Calculated properties

1. Rb3PdH5 (P4/mbm): r²SCAN ρ 3.40 g/cm^3, signed distance to the hull of all other phases (positive above) -1 meV atom⁻¹, cohesive energy 2.33 eV/atom
2. Pd2ZrF8 (I422), NM calculation: r²SCAN B0 64 GPa